Calculated properties

compound	symmetry	system	method	result
Mn2NiO8	P-3, #147	parallel spin configuration	r²SCAN+rVV10	maximum local spin moment 1.454 μ_B
V2OH2F2	C2/c, #15	+1.2% shear deformation between [010] and [001]	r²SCAN	maximum local spin moment 1.562 μ_B; strain energy 0.334 meV atom⁻¹; τ_shear 0.816 GPa
Sr2VO3	C2/m, #12	-	PBEsol+SOC	maximum local spin moment 2.315 μ_B; maximum absolute local orbital moment 0.029 μ_B
MgZnV2O6	Amm2, #38	parallel spin configuration	GAM	maximum local spin moment 1.115 μ_B